Calculated properties

## Bi_1 on Ag(100)
r2SCAN+rVV10 results
minimum adatom–Ag distance at the TS of the lowest-barrier hop: 2.68 Å
Δz from the clean surface's topmost atom, at the saddle point of the hop with the lowest activation energy: 2.05 Å
QTAIM (Bader) charge at the saddle point of the lowest-barrier hop: 0.07 e
magnitude of the adatom's Hirshfeld spin moment at the transition state of the lowest-barrier hop: 0.00 μB